When the ordered SrZr0.5Ti0.5O3 (100) surface (space group #87) (8.4 Å film) is calculated with PBEsol, the mean nearest-neighbour distance is 2.040 Å, the distance between the top and bottom atomic planes of the slab is 7.623 Å and the smallest interatomic separation is 1.760 Å.